First-principles data

Task: estimate the SevenNet-0 (machine-learned potential) result for Cs2Ti2TeSe3 in P1.
Answer: formation energy -1.24 eV per atom

Q: What does r2SCAN meta-GGA give for Ba4Zn2AgAl intermetallic in Pmm2?
A: The formation energy is -0.20 eV per atom.